compound	symmetry	case	functional	result
tetragonal CoLaBaSe4	I4mm	-	PBEsol+SOC	near-Fermi-level density of states (DOS, window half-width ≈ 0.2 eV) 0.526 states/eV per atom
YAg2Al	Fm-3m	-	DFT (PBEsol)	near-Fermi-level density of states (DOS, window half-width ≈ 0.2 eV) 0.363 states/eV per atom; mean carrier speed at the Fermi energy 6.739 10⁵ m/s; intraband plasma frequency ωp (isotropic average) 4.929 eV; directionally averaged resistivity–mean free path product 14.71 10⁻¹⁶ Ω m²
tetragonal Rh4TiMg3	P4/mmm	-	r2SCAN+rVV10	near-Fermi-level density of states (DOS, window half-width ≈ 0.2 eV) 0.362 states/eV per atom
orthorhombic InPt2Zn	Cmcm	-	mBEEF	near-Fermi-level density of states (DOS, window half-width ≈ 0.2 eV) 0.240 states/eV per atom
tetragonal MnLaSi3	I4mm	-	mBEEF	near-Fermi-level density of states (DOS, window half-width ≈ 0.2 eV) 0.600 states/eV per atom
tetragonal CoRhBaP2	I-4m2	-	DFT (PBEsol)	near-Fermi-level density of states (DOS, window half-width ≈ 0.2 eV) 0.778 states/eV per atom; Voigt–Reuss–Hill shear modulus 54.58 GPa; aggregate Young's modulus Y (VRH) 137.7 GPa; second-order elastic constant C11 179.7 GPa; second-order elastic constant C12 63.87 GPa; second-order elastic constant C13 64.05 GPa
hexagonal InZr5	P-62m	-	HSE06 hybrid DFT	near-Fermi-level density of states (DOS, window half-width ≈ 0.2 eV) 0.579 states/eV per atom
tetragonal RhIrBaC2	I-4m2	using the BaIrRhB2 cell parameters	r2SCAN meta-GGA	near-Fermi-level density of states (DOS, window half-width ≈ 0.2 eV) 0.277 states/eV per atom; intraband plasma frequency ωp (isotropic average) 2.297 eV; bare in-plane plasma frequency ωp,ab 2.210 eV; ωp ∥ c 2.462 eV; directionally averaged resistivity–mean free path product 39.88 10⁻¹⁶ Ω m²; basal-plane ρλ 47.16 10⁻¹⁶ Ω m²